crystal, space group, system, functional, remark, electron work function [eV]
tetragonal zirconium trialuminide, I4/mmm, "suspended 1.15 nm diameter [100]-oriented nanowire, D023 structure, 24 atoms per repeat, as Al18Zr6", r²SCAN, "this method missed its lab check on elements' work functions; magnetic here, unlike the bulk, perhaps spuriously", 3.99